## CeB$_4$O$_6$(OH)$_2$Cl (Cc)
r2SCAN+U and HSE06 results
remark: signs depend on the cell's orientation
piezo coefficient d31: -0.2 pC/N
piezo coefficient d32: -0.8 pC/N
piezo coefficient d33: 1.5 pC/N
piezo coefficient d35: -1.0 pC/N

## type-VIII clathrate silicon
r2SCAN results
remark: signs depend on the cell's orientation
piezo coefficient d14: 0.0 pC/N

## VO2F (Cc)
r2SCAN results
remark: signs depend on the cell's orientation
piezo coefficient d11: 39.3 pC/N
piezo coefficient d12: -15.3 pC/N
piezo coefficient d13: -11.4 pC/N
piezo coefficient d15: 59.5 pC/N
piezo coefficient d24: 14.0 pC/N
piezo coefficient d26: 4.8 pC/N

## ZnSnAsP (I2$_1$2$_1$2$_1$)
r2SCAN results
remark: signs depend on the cell's orientation
piezo coefficient d14: -1.3 pC/N
piezo coefficient d25: -1.4 pC/N
piezo coefficient d36: -0.9 pC/N

## Zn2SnSiAs4 (I-42m)
r2SCAN results
remark: signs depend on the cell's orientation
piezo coefficient d14: 1.9 pC/N
piezo coefficient d36: -0.7 pC/N

## Ge$_2$ON$_2$ (Cmc2$_1$)
r2SCAN results
remark: signs depend on the cell's orientation
piezo coefficient d15: 7.5 pC/N
piezo coefficient d24: 1.0 pC/N
piezo coefficient d31: 0.9 pC/N
piezo coefficient d32: -0.9 pC/N
piezo coefficient d33: -1.4 pC/N

## KCeSiS$_4$ (P2$_1$)
r2SCAN+rVV10 and HSE06 results
remark: signs depend on the cell's orientation
piezo coefficient d34: -4.5 pC/N
piezo coefficient d36: 3.0 pC/N

## potassium beryllium phosphate (Pna2$_1$)
r2SCAN results
remark: signs depend on the cell's orientation
piezo coefficient d15: 6.9 pC/N
piezo coefficient d24: 4.8 pC/N
piezo coefficient d31: 3.4 pC/N
piezo coefficient d32: 0.9 pC/N
piezo coefficient d33: -3.2 pC/N

## Pd$_2$OF$_3$ (Pm)
PBEsol+U results
remark: signs depend on the cell's orientation
piezo coefficient d31: -2.6 pC/N
piezo coefficient d32: 0.2 pC/N
piezo coefficient d33: 1.9 pC/N
piezo coefficient d35: 1.5 pC/N

## C4A3$ (I$\bar{4}$)
r2SCAN results
remark: signs depend on the cell's orientation
piezo coefficient d14: 7.2 pC/N
piezo coefficient d15: -0.3 pC/N
piezo coefficient d31: -1.0 pC/N
piezo coefficient d36: 8.8 pC/N

## LaWBO$_6$ (P2$_1$)
r2SCAN results
remark: signs depend on the cell's orientation
piezo coefficient d34: 0.2 pC/N
piezo coefficient d36: 0.0 pC/N

## Zn$_2$VIO$_7$ (Pc)
r2SCAN results
remark: signs depend on the cell's orientation
piezo coefficient d11: 7.4 pC/N
piezo coefficient d12: -2.9 pC/N
piezo coefficient d13: -4.8 pC/N
piezo coefficient d15: -19.5 pC/N
piezo coefficient d24: -12.5 pC/N
piezo coefficient d26: 4.3 pC/N